DFT results

formula & space group & system & functional & result \\
\hline
monoclinic Ba$_2$BiO$_6$Ta & - & uniaxially strained by +1.5% along [001] & LDA & energy relative to the unstrained cell 1.926 meV/atom; uniaxial stress, positive in tension 2.723 GPa \\
BrCN & #160 & - & PET-MAD-S 1.6+D3(BJ) (machine-learned potential) & lowest optical phonon at the zone centre (negative if imaginary) 121.1 cm⁻¹ \\